DFT results

formula & system & functional & remark & result \\
\hline
native oxide of tungsten, modeled as amorphous WO3 with 4.1 OH per nm² & reaction O-H* + MoOCl4 → O-MoCl4(OH)*, 1.46 nm² periodic slab, gas held at 10 Pa & transition-state theory on ωB97M-V//r2SCAN+rVV10 & r2SCAN+rVV10 missed its lab check on sticking probabilities; one patch of a glass that a learned potential made; other bonds change too; the saddle may be that of another motion; with estimated vibrations & log10 of the first-order rate constant for reaction of the adsorbed species, in s⁻¹, at 250 °C 0.3 \\
Si3Ge (P-4m2) with As on 12.5% of the Ge sites (1.5×10²¹ cm⁻³) & ordered alloy, periodic array of neutral dopants, at the undoped r2SCAN lattice, no spin-orbit coupling & r²SCAN & the same calculation in HSE06 missed its lab check & m*_opt (undoped host, rigid bands, same electron concentration) 0.461 m₀; unscreened free-carrier plasma energy from rigid filling of the undoped host's conduction bands to the same electron concentration 2.12 eV \\